First-principles data

Q: What does PBE0-D3(BJ)//ωB97X-D3(BJ) give for gas-phase dissociative attachment (e + ZnCl(OAc) → OAc⁻ + ZnCl) (remark: not checked against measurements)?
A: The thermochemical threshold energy at 0 K is 1.11 eV.

Task: estimate the CCSD(T)//ωB97X-D3(BJ) result for the gas-phase reaction e + AlH(NH2) → NH2⁺ + AlH + 2e (remark: not checked against measurements).
Answer: thermochemical threshold energy at 0 K 14.18 eV

Q: What does PBE0-D3(BJ)//ωB97X-D3(BJ) give for the gas-phase dissociative ionization e⁻ + Ru(iPrCp) → Ru + iPrCp⁺ (rearranged) + 2 e⁻ (remark: not checked against measurements; an atom's spin-orbit lowering may be too small)?
A: The thermochemical threshold energy at 0 K is 10.06 eV.

Task: estimate the PBE0-D3(BJ)//ωB97X-D3(BJ) result for the gas-phase dissociative ionization e⁻ + NEt2 → NEt⁺ (rearranged) + C2H5 + 2 e⁻ (parent molecule: diethylaminyl radical) (remark: not checked against measurements).
Answer: thermochemical threshold energy at 0 K 9.97 eV

Task: estimate the B2GP-PLYP-D3(BJ)//ωB97X-D3(BJ) result for the gas-phase dissociative electron attachment e⁻ + n-C3F7OCF=CF2 → n-C3F7⁻ + CF2CFO (parent molecule: perfluoro(propyl vinyl ether)) (remark: not checked against measurements).
Answer: thermochemical threshold energy at 0 K 0.14 eV

Q: What does r²SCAN-D4//ωB97X-D3(BJ) give for electron-impact dissociative attachment of SnF3(OH) gas forming SnF2(OH) and F⁻ (remark: not checked against measurements)?
A: The thermochemical threshold energy at 0 K is 1.24 eV.

Task: estimate the ωB97M-V//ωB97X-D3(BJ) result for the gas-phase ion-pair formation e⁻ + GeH3(OMe) → GeH3⁻ + OCH3⁺ (rearranged) + e⁻ (remark: not checked against measurements).
Answer: thermochemical threshold energy at 0 K 9.17 eV

Q: What does CCSD(T)//ωB97X-D3(BJ) give for the gas-phase reaction e + LaCl3(OH2) → H2O⁺ + LaCl3 + 2e (remark: not checked against measurements)?
A: The thermochemical threshold energy at 0 K is 13.54 eV.